First-principles data

1. LuHf2Zr in Pmm2: DFT-LDA cell volume per atom 22.0 Å3/atom
2. Au in Fm-3m: PW91 DOS near E$_{F}$ (about ±0.2 eV) 0.281 states/eV per atom, Fermi velocity averaged over the Fermi surface 13.49 10⁵ m/s
3. CsCl-type AgCd: DFT (r2SCAN) DOS near E$_{F}$ (about ±0.2 eV) 0.237 states/eV per atom, Fermi velocity averaged over the Fermi surface 15.35 10⁵ m/s
4. Cr$_{2}$TiS$_{4}$ in C2/m, uniaxial strain ∥ [001]: +2%, transverse dimensions constant: DFT (PBEsol) net spin moment 0.86 Bohr magnetons per atom
5. B2 RuAl in Pm$\bar{3}$m, under biaxial strain of +1% in the (111) plane: PET-MAD-S 1.6 (machine-learned potential) lowest zone-centre optic mode frequency (negative when imaginary) 303.8 cm^-1
6. ordered Sn$_{0.5}$Si$_{0.5}$O$_{2}$ in Cmmm: hybrid DFT (HSE06) theoretical E$_{gap}$ 4.01 eV
7. Al2CS in R3m: PET-MAD-S 1.6 (machine-learned potential) shear modulus (VRH average) 67.79 GPa, Young's modulus E in the Hill approximation 165.3 GPa, C11 228.2 GPa, C12 55.93 GPa, C13 32.76 GPa, C33 190.4 GPa
8. W$_{3}$VS$_{8}$ in Pmm2, shear strain of +3.6% between the [001] and [100] directions: PBE+D3(BJ) DOS near E$_{F}$ (about ±0.4 eV) 0.237 states/eV per atom, strain energy E$_{s}$ 6.395 meV atom⁻¹, stress in shear 3.333 GPa
9. Ru, +3% biaxial (10$\bar{1}$0) strain at constant perpendicular cell length: PET-OMAD-S (machine-learned potential) (remark: without LO-TO splitting) highest-frequency Γ mode without LO–TO splitting 191 cm^-1
10. HfZrO4 in Cmmm: DFT (PBE) cell volume per atom 13.0 Å3/atom
11. Cd7ZnS8 in P3m1, +1.6% biaxial strain in the (11-20) plane: Stillinger-Weber (force field) cell volume per atom 24.7 Å3/atom
12. HfGeSiTe$_{6}$ in P2: MACE-MPA-0 (machine-learned potential) formation energy per atom -0.05 eV atom⁻¹